First-principles data

[PBEsol on r²SCAN geometries] initially bare monoclinic HfO2(-111), then modified (O replaced by 2 Br: 5.3 per nm²), recoil ejection of HfBr2 from the surface, kick along the outward normal to the group HfBr2 as a whole, which has 3 Hf-Br and 1 Hf-O bonds to the surface and whose Hf lies 2.07 Å below the highest atom, 1.31 nm² cell at 0 K (remark: not checked against measurements): frozen-atom removal energy (to take neutral HfBr2 far away with every atom frozen) = 11.12 eV